Calculated properties

When N_O in sapphire (Al2O3) (charge 0, spin 1/2, about C2 symmetry, nucleus: Al with 5 O at 1.84 to 2.02 Å and 1 N at 2.02 Å, 2.02 Å from the atom with the most spin, mean of 2 alike) is calculated with PBEsol on HSE06 geometries (remark: the sign means little, as η is near 1), the ²⁷Al quadrupolar coupling constant is -3.25 MHz.